First-principles data

At the GGA-PBEsol level, FeMn2Pt2Ni4 (Immm) (remark: not the ground state) shows a mean distance from Mn to its 12 nearest neighbours of 2.581 Å.

According to GGA-PBEsol, FeMnPt3Ni4 (Imm2) has a mean distance from Mn to its 12 nearest neighbours of 2.606 Å.